DFT results

Formula; System; Functional; Remark; ∫(ρ↑ − ρ↓) dV over the atom's Voronoi cell [electrons]
4H-SiC; Mg_Si–Mg_Si center, 4H polytype, charge 0, spin 2, on the hexagonal site of Si and the quasi-cubic site of Si, about C1 symmetry, nucleus: Si with 4 C at 1.84 to 1.88 Å, 3.89 Å from the atom with the most spin; r2SCAN on HSE06 geometries; "a state with opposed spins is lower; the ground state is unsure"; 0.003
m-HfO2; F_O–Nb_Hf center, charge -1, spin 1/2, on the O site with 3 Hf at a mean 2.08 Å, about C1 symmetry, nucleus: Hf with 7 O at 2.04 to 2.29 Å, 3.31 Å from the atom with the most spin; PBEsol on HSE06 geometries; this charge is never the stable one; -0.002